Simulation summary

Formula, Symmetry, Case, Method, Remark, Result
"near-interfacial V_O defect with one N atom added, a-HfO2 on a-SiO2", -, 2.0 Å into the amorphous HfO2 from interface 1, HISS, one site in one model; the passivant doesn't stay bonded at the defect; a nearby site is lower; a lower state of another sort isn't counted; includes a wider rearrangement of the stack; the same calculation in HSE06 missed its lab check, thermodynamic charge-state transition energy (+4/+3) measured from the valence band top of amorphous HfO2 1.51 eV
bare Cu(111), -, "Al atom (in C2H6Al; bonded to 2 C, and to 3 Cu of the surface) of the adsorbed product of the step AlMe3 → AlMe2* + Me*, coverage 1.14 per nm²", RPBE ΔSCF on r2SCAN+rVV10 geometries, "its lab check passed, but had no case like this; its calibration, in a metal, may not carry over; the product may have lower forms", "E_B(Al 2p3/2) (E_F = 0, calibrated to one experimental line) 72.41 eV"
gas-phase dissociative ionization e⁻ + Ga(NH2)(NHtBu)2 → Ga(NHtBu)2 + NH2⁺ + 2 e⁻, -, -, B2GP-PLYP-D3(BJ)//ωB97X-D3(BJ), not checked against measurements, thermodynamic threshold energy at 0 K 14.84 eV
V_SiH complex close to the SiO2-on-polar-4H-SiC interface, -, "0.7 Å into the 4H-SiC from interface 1, the Si face, (0001), of 4H-SiC against SiO2", HSE06 hybrid DFT, one site in one model; includes a wider rearrangement of the stack; a broken-symmetry spin state; this method missed its lab check, Fermi level above the 4H-SiC VBM at which charge states 0 and -1 have equal formation energy 1.77 eV
beta-Ga2O3, C2/m, "C-Fe pair (C_O–Fe_Ga), charge +3, spin 2, on the Ga site with 6 O at a mean 2.00 Å and the O site with 3 Ga at a mean 1.87 Å, about Cs symmetry, nucleus: O with 3 Ga at 1.93 to 2.03 Å and 1 Fe at 1.97 Å, 1.97 Å from the atom with the most spin, mean of 2 alike", PBEsol on HSE06 geometries, "the sign means little, as η is near 1", e²qQ/h for ¹⁷O -1.47 MHz
tetragonal SrTiO3, I4/mcm, "Ag-on-Ti substitution (Ag_Ti), net spin 2 μB at charge -1 and 1 μB at charge -2", HSE06 + one-dimensional multiphonon theory, "the carrier changes its orbital on the way; depends on the cell's size; may include a distortion of the host itself; other routes probably dominate; depends on where the coupling is taken; such values missed their lab check badly, and real capture can be far faster", "hole-capture cross section of the -2 charge state at room temperature, direct multiphonon process 5.4e-17 cm²; hole-capture cross section of the -2 charge state at 150 K, direct multiphonon process 3.6e-17 cm²; hole-capture cross section of the -2 charge state at 450 K, direct multiphonon process 7.4e-17 cm²; C_p (300 K, direct multiphonon capture, defect charge q = -2 before capture) 3.5e-10 cm³/s; E_a(σ_p) near 300 K, q = -2 before capture 0.02 eV"
rutile SnO2, P42/mnm, "Cd on Sn's site, net spin 3 μB at charge +1 and 2 μB at charge 0, in a metastable form at charge 0", HISS, such values missed their lab check, "reorganisation energy λ for q = +1, starting at the q = 0 equilibrium geometry 0.66 eV; Huang-Rhys parameter for charge state +1, from the relaxed geometry of charge state 0 12; effective mode energy in charge state +1, one-dimensional +1/0 configuration coordinate 45 meV; reorganisation energy λ for q = 0, starting at the q = +1 equilibrium geometry 0.74 eV; Huang-Rhys parameter for charge state 0, from the relaxed geometry of charge state +1 13; effective mode energy in charge state 0, one-dimensional +1/0 configuration coordinate 48 meV"
ZnSe (space group F-43m) doped with 6.9×10²⁰ cm⁻³ N occupying 3.12% of the Se sublattice, -, "periodic array of neutral dopants, at the undoped r2SCAN lattice, no spin-orbit coupling", TASK on r2SCAN geometries, not checked against measurements, free-hole-to-acceptor ratio p/N_A 1
amorphous In-Ga oxide (In:Ga = 1:1), -, "O atom (bonded to 2 In and 1 Ga; 2.52 Å from the defect) at an O vacancy holding one H (charge -1; as H on metal; the missing O was bonded to 1 In and 2 Ga; nearest metals Ga at 1.6 Å, Ga at 1.6 Å, In at 2.3 Å, In at 3.4 Å and Ga at 3.6 Å)", r2SCAN meta-GGA, "not checked against measurements; a learned potential made the glass; metals trap two of the electrons, and in HSE06 such forms are almost never as stable as charge +1; without the cell's charged background, about 0.2 eV higher per unit of positive charge; with the core hole its sign may differ", "initial-state ΔBE(O 1s) vs. the O mean in the defect-free film -0.40 eV; initial-state contribution to the O 1s binding energy shift, referenced to the same atom with no defect present -0.25 eV"
(101) face of α-cristobalite SiO2 carrying 4.9 NH2 per nm², -, "etch step (*O)3Si(OH) + H2O(g) → (*O)2Si(OH)2 + *OH (H2O breaking the Si-O back bond), 1.63 nm² cell", rev-vdW-DF2//r2SCAN+rVV10, "r2SCAN+rVV10 missed its lab check on barriers; a higher saddle may lie on the way; the surface is metastable, as it has a lower form", forward barrier from the adsorbed state 1.63 eV; ΔE_TS vs. isolated reactants 1.12 eV; E_a (reverse) 1.17 eV
amorphous In-Zn oxide (In:Zn = 1:2), -, "O atom (bonded to 2 In and 1 Zn; to 2 In and 2 Zn without the defect; 2.85 Å from the defect) at interstitial H (charge -1; as H on metal; nearest metals Zn at 1.8 Å, In at 1.9 Å, In at 2.3 Å, Zn at 2.8 Å and Zn at 3.2 Å)", r2SCAN meta-GGA, "not checked against measurements; a learned potential made the glass; usually not the lowest form at this charge; includes a lasting rearrangement of the glass; without the cell's charged background, about 0.2 eV higher per unit of positive charge; with the core hole its sign may differ", "initial-state ΔBE(O 1s) vs. the O mean in the defect-free film -0.43 eV; initial-state contribution to the O 1s binding energy shift, referenced to the same atom with no defect present 0.02 eV"
hexagonal AlN (P63mc) with Te substituting for 6.25% of the N atoms (3.0×10²¹ cm⁻³), -, "periodic array of neutral dopants, at the undoped r2SCAN lattice, no spin-orbit coupling", r2SCAN meta-GGA, not checked against measurements; the structure may be peculiar to so small a cell, "computed center energy of the second-lowest minority-spin in-gap band relative to E_v 0.84 eV; computed lower edge of the second-lowest minority-spin impurity band in the band gap relative to the VBM 0.14 eV; computed upper edge of the second-lowest minority-channel impurity band within the gap, above the valence-band edge 1.37 eV; band filling of the second-lowest minority-channel impurity band inside the gap 100 %; Te character of the second-lowest minority-spin in-gap impurity band 47 %; projection of the second-lowest minority-spin in-gap impurity band onto the atoms adjacent to Te 11 %"
"m-Hf0.5Zr0.5O2 (111) slab in vacuum (P21/c, 6 cation layers)", -, "Hf and Zr in alternate planes, bare, doped with 1 Sr for Hf and 1 O vacancy per 49 Å² cell, dopants in the second cation layer", r2SCAN+rVV10, not checked against measurements, mean effective coordination number (ECoN) of Sr 7.0; average bond length d_avg at the Sr site 2.481 Å; average q_Bader(Sr) 1.61 e; closest Sr-to-O-vacancy distance 3.54 Å; average bond vector change in regions remote from the dopants 0.02 Å
the gas-phase protolysis GeH4 + (CH3)3CNH2 → GeH3NHC(CH3)3 + H2, -, -, ωB97M-V//ωB97X-D3(BJ), this method missed its lab check on activation energies, "ΔH‡ (298 K, singlet path, vs. separated reactants) 194.0 kJ mol⁻¹"
"InGaZnO4 (amorphous, low density, 5.24 g/cm³)", -, "O atom (bonded to 1 Ga and 3 Zn; 3.05 Å from the defect) at an O vacancy holding one H (charge -1; as H on metal; the missing O was bonded to 1 In, 1 Ga and 1 Zn; nearest metals Ga at 1.5 Å, Zn at 1.7 Å, In at 2.3 Å, Zn at 3.0 Å and Zn at 3.3 Å)", r2SCAN meta-GGA, "such values missed their lab check; a learned potential made the glass; it may ionize in a larger cell; metals trap two of the electrons, and in HSE06 such forms are almost never as stable as charge +1", C_Q (e²qQ/h) of ¹⁷O 2.75 MHz; EFG asymmetry parameter η 0.63
"the aqueous conversion of [Sn(C3H4N2)2(H2O)3]²⁺ (roughly square pyramidal, singlet, ligand bound by 2 ring N, protonated at ring N ×2) to [Sn(C3H4N2)2(H2O)]²⁺ (trigonal pyramidal, singlet, ligand bound by 2 ring N, protonated at ring N ×2)", -, "balanced by liquid water; ligand, in any protonation state: pyrazole", LC-ωPBE-D3(BJ)/SMD//B3LYP-D4 with no outer waters, not checked against measurements, change in standard Gibbs free energy at 25 °C -6.4 kJ mol⁻¹
loss of H⁺ and H2O from the neutral complex [Sn(C6H4O2)(H2O)2] to form [Sn(C6H4O2)(OH)]⁻ in water, -, "ligand, in any protonation state: catecholate", r2SCAN-D4/SMD//B3LYP-D4 with 12 explicit outer waters, the same calculation in ωB97M-V/SMD missed its lab check; the method's mean absolute error on like measurements is 2.6 log units, "dissociation constant (pKa, 25 °C) 4.6"
gaseous GaMe2(CH2SiMe3), -, name: dimethyl(trimethylsilylmethyl)gallium, G0W0@ωB97X-D3(BJ)//ωB97X-D3(BJ), not checked against measurements, "vertical ionization energy from occupied level 2 (counted from the HOMO, degenerate levels as one) 9.7 eV; vertical ionization energy from occupied level 3 (counted from the HOMO, degenerate levels as one) 10.7 eV; vertical ionization energy from occupied level 4 (counted from the HOMO, degenerate levels as one) 11.2 eV; vertical ionization energy from occupied level 5 (counted from the HOMO, degenerate levels as one) 13.5 eV; vertical ionization energy from occupied level 6 (counted from the HOMO, degenerate levels as one) 13.8 eV; vertical ionization energy from occupied level 7 (counted from the HOMO, degenerate levels as one) 14.2 eV"
"GaN(10-10), with one NH2 on each top Ga and one H on each top N", -, "band of the Ga-N stretch of NH2 bonded to Ga (mixed with the antisymmetric Ga-N stretch of NH bonded to three Ga; 6 modes per cell), 1.0 nm² cell", rev-vdW-DF2, -, mean length of the bonds involved in the stretch 1.904 Å
reaction SiH3Cl* → SiH3* + Cl* on Si-terminated TaSi2(10-12) precovered with 3.9 N(CH3)2 per nm², -, 1.53 nm² cell, harmonic transition-state theory on r2SCAN+rVV10//rev-vdW-DF2, "the same calculation in rev-vdW-DF2 missed its lab check on clean surfaces' barriers; a pose with a barely broken bond is lower; an adsorbed state may be short-lived; the layer rearranges into a higher form than its reference, and a lower one may exist", "200 °C forward rate constant, log10(k/s⁻¹) 0.6; 300 °C forward rate constant, log10(k/s⁻¹) 2.4; 400 °C forward rate constant, log10(k/s⁻¹) 3.6"
zinc-blende GaAs, F-43m, "Cu-Ga pair (Cu_Ga–Ga_As), in its lowest form at each charge", HSEsol, -, double acceptor level (1-/2-) above E_v 0.62 eV; pressure coefficient of the (-1/-2) transition level relative to the valence band maximum 12 meV/GPa; pressure coefficient of E_C − ε(-1/-2) 98 meV/GPa
non-crystalline In-Zn oxide of metal composition In:Zn = 1:1, -, "In atom (bonded to 5 O; to 6 O without the defect; 3.83 Å from the defect) at an O vacancy with one H 2.3 Å away (charge -1; as H on metal; the missing O was bonded to 1 In and 3 Zn; the metals nearest to the vacant site are In at 1.5 Å, Zn at 1.7 Å, Zn at 1.9 Å, Zn at 2.4 Å and Zn at 3.4 Å)", r2SCAN meta-GGA, "not checked against measurements; a learned potential made the glass; it may ionize in a larger cell; metals trap two of the electrons, and in HSE06 such forms are almost never as stable as charge +1; without the cell's charged background, about 0.2 eV higher per unit of positive charge; with the core hole its sign may differ", "initial-state ΔBE(In 1s) vs. the In mean in the defect-free film 0.15 eV; initial-state contribution to the In 1s binding energy shift, referenced to the same atom with no defect present 0.34 eV"
gaseous SiClBr2, -, name: dibromochlorosilyl radical, binary-encounter-Bethe (BEB) theory on G0W0 levels//ωB97X-D3(BJ), not checked against measurements, total electron ionization cross section at 10 eV 0.100 Å²; total electron ionization cross section at 12 eV 0.582 Å²; total electron ionization cross section at 15 eV 2.85 Å²; total electron ionization cross section at 20 eV 6.73 Å²; total electron ionization cross section at 30 eV 11.4 Å²; total electron ionization cross section at 50 eV 14.6 Å²
gas-phase dissociative electron attachment e⁻ + GaH(NMe2)2 → Ga(NMe2)2 + H⁻, -, -, CCSD(T)//ωB97X-D3(BJ), not checked against measurements, thermodynamic threshold energy at 0 K 2.80 eV
the reaction Ru(acac)3* → Ru(CH3C(O)CHC(CH2)O)(acac)2* + H* on Ru(0001) precovered with 5.7 CO per nm², -, "1.59 nm² cell, acac: acetylacetonate", RPBE//rev-vdW-DF2, "the reactant is unbound in this method, so this means little", "E_TS − E_IS, with the adsorbed reactant as initial state 0.39 eV"
OsAl, Pm-3m, "Si migration by the vacancy mechanism, starting from Si on Os's site and a vacancy of Os, whose lowest pair has Si moved to Al's site", RPBE on r2SCAN geometries, not checked against measurements; an upper bound; activation energies built on it missed their lab check, "migration energy for three-dimensional diffusion 2.39 eV; E_saddle,max (solute hops) − E_min (solute–vacancy pair) 1.53 eV"
antipolar orthorhombic (Pbca) ZrO2 with Sn on 6.25% of the cation sites, -, "clamped to the polar phase's (111) plane at +2% biaxial strain, in its own lowest orientation, one quasi-random Zr30Sn2O64 cell", r2SCAN meta-GGA, not checked against measurements, short lattice constant of the pseudocubic cell 5.096 Å; intermediate pseudocubic lattice constant 5.136 Å; largest pseudocubic lattice parameter 5.318 Å
"hydroxylated α-Al2O3(0001), with 15.3 bridging OH per nm²", -, "reaction O-H* + O-MoCl4* → (O)2MoCl3* + HCl (later ligand exchange; following O-H* + MoCl5 → O-MoCl4* + HCl; the grafted Mo is bonded to one O of the surface), 1.37 nm² cell", HSE06-D3(BJ)//r2SCAN+rVV10, not checked against measurements, "reaction energy including product desorption, at the best site found 0.56 eV"
bcc Mo Σ13(510)[001] symmetric tilt GB with Mn solute, -, "substituting for Mo, 3.95 solute atoms per nm²", r2SCAN meta-GGA, -, "min. Mn-Mo interatomic distance, d_min 2.49 Å; smallest distance between two Mn atoms 3.15 Å; Bader charge of the Mn solute -0.07 e; solute-induced expansion normal to the boundary (relative to the clean boundary) -0.17 Å"
am-Ta2O5 with a surface OH concentration of 4.7 per nm², -, "surface O atom (bonded to H and Ta, and to Ti of the adsorbate; 2.1 Å below the adsorbate-free surface's top heavy atom) beside the adsorbed product of the step O-H* + O-Ti(NMe2)3* → (O)2Ti(NMe2)2* + HNMe2 (earlier: Ti(NMe2)4 binds at O-H and loses NMe2 as HNMe2), coverage 0.79 per nm²", r2SCAN+rVV10, "one small patch, and a learned potential made the glass; the surface is metastable, as it has a lower form; the product may have lower forms", d(O–H) 0.96 Å; d(O–Ta) 2.13 Å; O–Ti bond length to the adsorbate 2.00 Å
β-Si3N4, -, "Hf-Si pair (Hf_Si–Si_N), charge -2, spin 1/2, on the N site with 3 Si at a mean 1.74 Å, about C1 symmetry, nucleus: N with 3 Si at 1.70 to 1.83 Å, 2.73 Å from the atom with the most spin", HSE06 hybrid DFT, -, isotropic hyperfine parameter A_iso of ¹⁴N 2.57 MHz; ¹⁴N anisotropic hyperfine constant b (A∥ = a + 2b) 1.42 MHz; ¹⁴N nuclear quadrupole coupling constant -2.29 MHz; EFG asymmetry parameter η 0.30; atomic spin population (Voronoi partitioning) 0.027 electrons; PAW-sphere s spin population of the atom 0.001 electrons
Rh(chd)(ads) → Rh(cyclo[CH2CHCHCHCHCH])(ads) + H(ads) on Rh(100), -, "chd: 1,3-cyclohexadiene", optB88-vdW//rev-vdW-DF2, this method puts whole depositions too far uphill; a bond is so stretched that an adsorbate may be little more than its pieces, reaction energy for separately adsorbed reactants and products -0.49 eV